formula  space group  theory  remark  B/G ratio  P-wave velocity VP [km/s]  transverse wave speed cT [km/s]  mean sound speed [km/s]  θ_Debye [K]  minimum phonon thermal conductivity [W/m-K]
RbSmP4O12  C2/c  r²SCAN  -  1.17  4.52  2.85  3.14  390  0.99
ordered GaSb0.75As0.25  I-42m  r²SCAN+rVV10  -  1.60  4.44  2.60  2.88  286  0.60
Pt8GeSi2  C2/m  r²SCAN  metallic, and in good metals electrons carry most of the heat  3.74  4.23  1.88  2.12  250  0.69
Ca3Zn3Al8  Immm  r²SCAN  metallic, and in good metals electrons carry most of the heat  1.59  5.91  3.46  3.83  424  0.98
Fe2CoSn  F-43m  r²SCAN  metallic, and in good metals electrons carry most of the heat  2.57  5.09  2.58  2.89  363  1.0
Cr3Rh5  Cmmm  r²SCAN  metallic, and in good metals electrons carry most of the heat  1.64  6.06  3.51  3.90  486  1.3
LaFeRuSi2  I-4m2  r²SCAN  metallic, and in good metals electrons carry most of the heat  1.86  5.47  3.06  3.41  392  0.96
YTiZn2  P4/mmm  r²SCAN  metallic, and in good metals electrons carry most of the heat  1.76  4.97  2.83  3.14  352  0.84
Gd2Te4SO14  P-1  r²SCAN  -  1.97  3.80  2.09  2.33  283  0.74
LaTiNbGe2  I-4m2  r²SCAN  metallic, and in good metals electrons carry most of the heat  1.92  5.11  2.83  3.15  342  0.79
YNbRu2  P4/mmm  r²SCAN  metallic, and in good metals electrons carry most of the heat  2.42  5.36  2.77  3.10  354  0.89
Sr3Mn2VO9  P2/c  r²SCAN+U  -  1.78  7.01  3.97  4.42  584  1.6
Y2MnSi2  C2/m  r²SCAN  metallic, and in good metals electrons carry most of the heat  1.24  6.18  3.85  4.24  464  1.0
Y5Si4  P21/c  r²SCAN  metallic, and in good metals electrons carry most of the heat  1.73  5.55  3.17  3.53  367  0.81
ordered W0.75Mo0.25SeS  P3m1  r²SCAN+rVV10  -  1.40  3.74  2.26  2.50  278  0.64
Mn2RhPt9  P4/mmm  r²SCAN  metallic, and in good metals electrons carry most of the heat  2.63  4.43  2.23  2.50  302  0.81